Calculated properties

Crystal	Space group	System	Functional	Remark	Result
orthorhombic NiGe	Pnma	Al substituting for Ge, 1 in 16	PBE	-	density of states within about 0.4 eV of the Fermi energy 0.331 states/eV per atom
cubic Laves phase Be$_{2}$Ta	-	molybdenum-on-tantalum substitution (MoTa), 1 in every 8 substituted	PBE	-	density of states within about 0.4 eV of the Fermi energy 0.594 states/eV per atom
FeCo$_{5}$	P$\bar{6}$m2	aluminum-on-cobalt substitution (AlCo) (site 2 of 3), with 20% aluminum	r2SCAN	-	density of states within about 0.4 eV of the Fermi energy 0.812 states/eV per atom; spin polarization ratio near the Fermi energy -64.87 %; total spin moment m$_{s}$ of the cell 9.281 μB; maximum spin magnetic moment on a single atom 2.991 μB
cubic perovskite SrTaO$_{3}$	-	neutral strontium antisite on the tantalum site (SrTa), supercell of 40 atoms	r2SCAN	doubtful	density of states within about 0.4 eV of the Fermi energy 0.210 states/eV per atom